Calculated properties

r²SCAN+rVV10 shifted to the HSE06 gap run on ordered KMgAs0.5P0.5 in P4mm finished: refractive index n (λ → ∞) = 2.46, optical permittivity ε_opt = 6.06, n(589 nm) = 2.73, optical birefringence (λ → ∞) = 0.036, Δn(589 nm) = 0.072, lowest photon energy with direct absorption coefficient α_dir ≥ 1 μm⁻¹ = 2.36 eV
r²SCAN shifted to the HSE06 gap with spin–orbit coupling run on Bi2O2(SO4) in C2/c finished: refractive index n (λ → ∞) = 2.22, optical permittivity ε_opt = 4.93, n(589 nm) = 2.31, optical birefringence (λ → ∞) = 0.110, Δn(589 nm) = 0.128, Abbe number = 19
r²SCAN+U+rVV10 shifted to the HSE06 gap run on LiFe2Br6 in C2/c finished: refractive index n (λ → ∞) = 1.98, optical permittivity ε_opt = 3.92, optical birefringence (λ → ∞) = 0.176, Δn(589 nm) = 1.893, lowest photon energy with direct absorption coefficient α_dir ≥ 1 μm⁻¹ = 1.96 eV, calculated onset–gap separation (E_onset − E_gap) = 0.01 eV
r²SCAN+rVV10 shifted to the HSE06 gap run on Pb2SnS2Cl2 in C2/m finished: refractive index n (λ → ∞) = 2.58, optical permittivity ε_opt = 6.65, n(589 nm) = 2.86, optical birefringence (λ → ∞) = 0.295, Δn(589 nm) = 0.539, lowest photon energy with direct absorption coefficient α_dir ≥ 1 μm⁻¹ = 1.86 eV
r²SCAN shifted to the HSE06 gap run on Rb2La2IrO7 in R-3c finished: refractive index n (λ → ∞) = 2.20, optical permittivity ε_opt = 4.86, n(589 nm) = 2.46, optical birefringence (λ → ∞) = 0.099, Δn(589 nm) = 0.238, lowest photon energy with direct absorption coefficient α_dir ≥ 1 μm⁻¹ = 2.30 eV
r²SCAN+rVV10 shifted to the HSE06 gap run on ordered Rb0.75Na0.25Br in Cmmm finished: refractive index n (λ → ∞) = 1.62, optical permittivity ε_opt = 2.63, n(589 nm) = 1.65, optical birefringence (λ → ∞) = 0.001, Δn(589 nm) = 0.002, Abbe number = 37
r²SCAN+rVV10 shifted to the HSE06 gap run on (C4H6O2N2)(C4H4O4) in P-1 finished: refractive index n (λ → ∞) = 1.68, optical permittivity ε_opt = 2.82, n(589 nm) = 1.71, optical birefringence (λ → ∞) = 0.404, Δn(589 nm) = 0.441, Abbe number = 32
r²SCAN+U shifted to the HSE06 gap run on pyrochlore Er2Mn2O7 (remark: 4f levels left out) finished: refractive index n (λ → ∞) = 2.41, optical permittivity ε_opt = 5.82, n(589 nm) = 2.59, lowest photon energy with direct absorption coefficient α_dir ≥ 1 μm⁻¹ = 2.75 eV, calculated onset–gap separation (E_onset − E_gap) = 0.06 eV, lowest photon energy with direct absorption coefficient α_dir ≥ 10 μm⁻¹ = 3.27 eV
r²SCAN shifted to the HSE06 gap run on Ge2ON2 in Imm2 finished: refractive index n (λ → ∞) = 1.91, optical permittivity ε_opt = 3.64, n(589 nm) = 1.94, optical birefringence (λ → ∞) = 0.111, Δn(589 nm) = 0.117, Abbe number = 37 [observed: Ge2ON2 (phase not stated): refractive index 1.8 (film, GeO2 layer nitrided by long ammonia anneal)]
r²SCAN+rVV10 shifted to the HSE06 gap run on KAgPaSe3 in Cmcm finished: refractive index n (λ → ∞) = 2.33, optical permittivity ε_opt = 5.43, n(589 nm) = 2.45, optical birefringence (λ → ∞) = 0.177, Δn(589 nm) = 0.227, lowest photon energy with direct absorption coefficient α_dir ≥ 1 μm⁻¹ = 2.54 eV
r²SCAN shifted to the HSE06 gap run on HgPuO4 in P2_1/c finished: refractive index n (λ → ∞) = 2.18, optical permittivity ε_opt = 4.75, n(589 nm) = 2.29, optical birefringence (λ → ∞) = 0.445, Δn(589 nm) = 0.512, lowest photon energy with direct absorption coefficient α_dir ≥ 1 μm⁻¹ = 2.64 eV
r²SCAN+rVV10 shifted to the HSE06 gap run on K4La3YS8 in R-3m finished: refractive index n (λ → ∞) = 2.14, optical permittivity ε_opt = 4.59, n(589 nm) = 2.24, optical birefringence (λ → ∞) = 0.112, Δn(589 nm) = 0.139, Abbe number = 15
r²SCAN shifted to the HSE06 gap run on Tb2Te4O11 in C2/c finished: refractive index n (λ → ∞) = 2.08, optical permittivity ε_opt = 4.33, n(589 nm) = 2.14, optical birefringence (λ → ∞) = 0.232, Δn(589 nm) = 0.259, Abbe number = 27
r²SCAN+rVV10 shifted to the HSE06 gap run on K3SmAc2Te6 in C2/m finished: refractive index n (λ → ∞) = 2.40, optical permittivity ε_opt = 5.76, n(589 nm) = 2.65, optical birefringence (λ → ∞) = 0.139, Δn(589 nm) = 0.228, lowest photon energy with direct absorption coefficient α_dir ≥ 1 μm⁻¹ = 2.80 eV
r²SCAN+rVV10 shifted to the HSE06 gap run on C18H20N4 in P-1 finished: refractive index n (λ → ∞) = 1.76, optical permittivity ε_opt = 3.09, n(589 nm) = 1.80, optical birefringence (λ → ∞) = 0.421, Δn(589 nm) = 0.479, Abbe number = 24
r²SCAN+rVV10 shifted to the HSE06 gap run on CsAu2AsS4 in I222 finished: refractive index n (λ → ∞) = 2.36, optical permittivity ε_opt = 5.57, n(589 nm) = 2.55, optical birefringence (λ → ∞) = 0.197, Δn(589 nm) = 0.219, lowest photon energy with direct absorption coefficient α_dir ≥ 1 μm⁻¹ = 2.67 eV
r²SCAN shifted to the HSE06 gap run on KCaBe2(BO3)2F in P-31c finished: refractive index n (λ → ∞) = 1.59, optical permittivity ε_opt = 2.52, n(589 nm) = 1.60, optical birefringence (λ → ∞) = 0.044, Δn(589 nm) = 0.046, Abbe number = 81
r²SCAN+rVV10 shifted to the HSE06 gap run on I-AuBr finished: refractive index n (λ → ∞) = 2.36, optical permittivity ε_opt = 5.58, n(589 nm) = 2.52, optical birefringence (λ → ∞) = 0.109, Δn(589 nm) = 0.158, lowest photon energy with direct absorption coefficient α_dir ≥ 1 μm⁻¹ = 2.52 eV
r²SCAN+rVV10 shifted to the HSE06 gap run on rocksalt CaSe finished: refractive index n (λ → ∞) = 2.24, optical permittivity ε_opt = 5.00, n(589 nm) = 2.34, Abbe number = 16, lowest photon energy with direct absorption coefficient α_dir ≥ 1 μm⁻¹ = 4.01 eV, calculated onset–gap separation (E_onset − E_gap) = 1.05 eV [observed: refractive index 2.274 (B1, at 589 nm), electronic permittivity 5.1 (rock-salt)]
r²SCAN shifted to the HSE06 gap run on Ca4PNBr2 in P2/m finished: refractive index n (λ → ∞) = 2.22, optical permittivity ε_opt = 4.95, n(589 nm) = 2.42, optical birefringence (λ → ∞) = 0.037, Δn(589 nm) = 0.164, lowest photon energy with direct absorption coefficient α_dir ≥ 1 μm⁻¹ = 2.27 eV
r²SCAN+rVV10 shifted to the HSE06 gap run on AuGa5Te8 in C2 finished: refractive index n (λ → ∞) = 3.26, optical permittivity ε_opt = 10.6, n(589 nm) = 3.91, optical birefringence (λ → ∞) = 0.069, Δn(589 nm) = 0.329, lowest photon energy with direct absorption coefficient α_dir ≥ 1 μm⁻¹ = 1.40 eV
r²SCAN+U+rVV10 shifted to the HSE06 gap run on CdFe2I2Br6 in P-3 finished: refractive index n (λ → ∞) = 2.09, optical permittivity ε_opt = 4.36, n(589 nm) = 3.10, optical birefringence (λ → ∞) = 0.245, Δn(589 nm) = 1.932, lowest photon energy with direct absorption coefficient α_dir ≥ 1 μm⁻¹ = 2.01 eV
r²SCAN+rVV10 shifted to the HSE06 gap run on Cs3RbAu2As2 in Pm finished: refractive index n (λ → ∞) = 2.63, optical permittivity ε_opt = 6.92, n(589 nm) = 3.33, optical birefringence (λ → ∞) = 0.457, Δn(589 nm) = 1.165, lowest photon energy with direct absorption coefficient α_dir ≥ 1 μm⁻¹ = 1.62 eV
r²SCAN+U shifted to the HSE06 gap run on CrVO3 in P-1 finished: refractive index n (λ → ∞) = 2.33, optical permittivity ε_opt = 5.41, n(589 nm) = 2.46, optical birefringence (λ → ∞) = 0.056, Δn(589 nm) = 0.100, lowest photon energy with direct absorption coefficient α_dir ≥ 1 μm⁻¹ = 2.63 eV